Task: estimate the r2SCAN result for trigonal Rb3Be2PaO6 (rubidium beryllium protactinium oxide) (P-3m1).
Answer: energy above hull 36 meV/atom, cohesive energy 5.48 eV/atom, density 4.84 g/cm³ and formation energy with spin-orbit coupling -2.716 eV/atom

Task: estimate the r²SCAN+rVV10 result for monoclinic C8H12Cl2CuN6 (P2_1/c).
Answer: energy above hull 230 meV/atom, cohesive energy 4.46 eV/atom and density 1.77 g/cm³